Calculated properties

Formula, Space group, System, Method, Formation enthalpy [eV atom⁻¹]
monoclinic Sc3RhB2, No. 8, -, r2SCAN meta-GGA, -0.77
tetragonal CsLiAu2, No. 122, -, r2SCAN meta-GGA, -0.23
tetragonal Nb12Sb4H, No. 115, -, r2SCAN meta-GGA, -0.36
cubic PtGaAl, No. 216, -, DFT (PBEsol), -0.73
orthorhombic ThFe2B2, No. 70, -, r2SCAN meta-GGA, -0.26
CuGeO3, P21/c, -, r2SCAN+U, -1.41
orthorhombic CuNi4Se5, No. 51, -, r2SCAN+rVV10, -0.32
hexagonal NbCo2As3, No. 187, non-spin-polarized, r2SCAN+rVV10, -0.40
Ba3YInSb4, P21/c, -, r2SCAN meta-GGA, -1.10
monoclinic LaNbF7, No. 15, -, r2SCAN+rVV10, -3.82
trigonal PdIn2GeTe5, No. 164, -, r2SCAN+rVV10, -0.31
CaSiAs2S6, R-3, -, r2SCAN meta-GGA, -0.69